First-principles data

Calculations on the reaction SiH2Cl2(g) → SiH2Cl* + Cl* (dissociative adsorption; SiH2Cl goes to the As atom and Cl to the Si atom) at the two atoms of one dimer (bare Si and bare As) on H-terminated Si(001)-(2×1) except at the reaction site (in-plane supercell area 2.36 nm²) with r²SCAN+rVV10 yield a bond distance of the new Si-As bond in the product state of 2.35 Å and a bond distance of the new Cl-Si bond in the product state of 2.09 Å. Calculations on Si–O bond cleavage in Si(OSiH3)2F-OSiH3 (a cluster model of SiO2) by HF2⁻ in aqueous solution (associative pathway, 3 additional explicit waters, etchant concentration 1 mol/L) with PBE0-D3(BJ)/SMD//B3LYP-D4 (remark: this method missed its lab check) yield a ΔG of the reactant complex vs. separated reactants (25 °C) of 28.6 kJ/mol, a Gibbs free energy of the first transition state (Si-F bond formation) relative to the separated reactants at 25 °C of 47.3 kJ/mol, a ΔG of the first intermediate (adduct) vs. separated reactants at 25 °C of 22.8 kJ/mol, a ΔG(TS2) vs. separated reactants (Si–F formation, 3 H transfers, 25 °C) of 60.7 kJ/mol, a second-intermediate free energy referenced to the free reactants (adduct, 25 °C) of 33.9 kJ/mol and a ΔG(separated reactants → Si-O cleavage TS3) at 25 °C of 39.3 kJ/mol. With DD-RSH-CAM, we obtain for W in an interstitial position (W_i) in cubic AlSb (remark: this charge state isn't settled) a minimum W–Al interatomic distance in charge state +2 of 2.67 Å and a minimum W–Al interatomic distance in charge state +1 of 2.63 Å. With scalar-relativistic r²SCAN, we obtain for an isolated neutral Ge–Kr atom pair (lowest state found, positive when the dipole vector (− to +) points toward Kr) a dipole moment at a separation of 0.25 Å of -0.76 D, a dipole moment at a separation of 0.3 Å of 4.49 D, a dipole moment at a separation of 0.35 Å of 4.03 D, a dipole moment at a separation of 0.4 Å of 3.06 D, a dipole moment at a separation of 0.45 Å of 1.33 D and a dipole moment at a separation of 0.5 Å of 0.83 D. With r²SCAN+rVV10, we obtain for the reaction N (adatom) + Si (top layer) → N (top layer) + Si (adatom) (an adatom's exchange into the top layer) on clean Si(001)-2×1 with −1.5% in-plane biaxial strain (in-plane supercell area 2.29 nm²) (remark: not checked against measurements) a reaction energy ΔE of 0.52 eV and a reaction energy to the product, at the best site found of 0.28 eV. Calculations on Al/F co-substituted polar orthorhombic ZrO2, Al at 6.25% of the cation sublattice and F at 3.12% of the anion sublattice (stress-free, one Zr30Al2O62F2 SQS, homogeneous ferroelectric reversal, oxygen shifting across the cation planes via the Pbcm phase) with r²SCAN+rVV10 (remark: not checked against measurements) yield a ferroelectric switching barrier of 121.8 meV per formula unit, an energy of the polarization-reversed state with respect to the starting state, for a fixed dopant arrangement of 6.3 meV per formula unit and a Psp (half the switching charge along c) of 71.5 μC/cm². With optB88-vdW//rev-vdW-DF2, we obtain for CHNC* → CNC* + H* on Co(0001) (remark: not checked against measurements) a ΔE_rxn (species adsorbed separately) of 0.12 eV. Calculations on a single Cu adatom on Cu(111) with Bi in a quarter of its top layer with transition-state theory on r²SCAN+rVV10 (remark: not checked against measurements; the added element's arrangement is assumed; the prefactor is assumed, and may be tenfold off) yield an adatom-surface atom exchange rate per path at 25 °C of 2.7 s⁻¹, an adatom-surface atom exchange rate per path at 100 °C of 660 s⁻¹, an adatom-surface atom exchange rate per path at 250 °C of 350000 s⁻¹ and an adatom-surface atom exchange rate per path at 400 °C of 1.2e+07 s⁻¹. With LAK + Boltzmann transport with a constant mean free path, we obtain for AuGa in No. 62 (r2SCAN-optimized geometry with lattice parameters b < a < c) (remark: the same calculation in r2SCAN missed its lab check; so anisotropic that a polycrystal's value can lie far from the mean) a normal Hall coefficient at 295 K (low field along a, negative for n-type conduction) of 0.739 ×10⁻¹⁰ m³/C, an ordinary low-field Hall coefficient RH for B ∥ b at 295 K (negative for electrons) of -1.15 ×10⁻¹⁰ m³/C, a low-field ordinary Hall coefficient RH at 295 K for B ∥ c of -0.189 ×10⁻¹⁰ m³/C and a directional mean of the ordinary Hall coefficient for ωcτ ≪ 1 at 295 K (RH < 0 for electrons) of -0.199 ×10⁻¹⁰ m³/C. With RPBE + Boltzmann transport with electron-phonon scattering, we obtain for tetragonal SnP (remark: the same calculation in r2SCAN missed its lab check) a ρa(295 K), phonon-limited of 7.56 μΩ·cm, a phonon-limited electrical resistivity along c at 295 K of 68.2 μΩ·cm, an electron-phonon resistivity ρe-ph at 295 K (inverse of the orientationally averaged conductivity) of 10.7 μΩ·cm and an electron mean free path λ at 295 K, from the ρλ product and the phonon-limited resistivity of 12.1 nm. With DFT-HSE06, we obtain for a vacancy–W defect pair (V_Hf–W_Hf) in ordered Hf0.5Zr0.5O2 in No. 7 (ordered alloy, ground-state structure in each charge state) (remark: it may have changed its form; not checked against measurements) a ΔE_form (+2% biaxial strain, (001) plane, q = -2, EF at VBM) of -322 meV. With LAK on r²SCAN geometries, we obtain for an O atom (bonded to 1 In and 2 Ga; 3.26 Å from the defect) at an O vacancy (charge +2; the missing O was bonded to 2 Ga and 2 Zn; nearest metals Zn at 1.8 Å, Zn at 2.5 Å, Ga at 2.5 Å, Ga at 2.6 Å and Zn at 3.5 Å) in low-density a-InGaZnO4 (ρ = 5.24 g/cm³) (remark: such values missed their lab check; a learned potential made the glass; includes a lasting rearrangement of the glass) a ¹⁷O NMR quadrupolar coupling parameter C_Q of 5.10 MHz.